DFT results

amorphous InGaZnO4 (cooled at 270 K/ps), O atom (bonded to 2 Ga and 2 Zn at 1.90 to 2.26 Å), defect-free, quenched sample 3
functional: HSE06 on r2SCAN geometries
remark: such values missed their lab check; a learned potential made the glass
quadrupole coupling C_Q of ¹⁷O: 4.50 MHz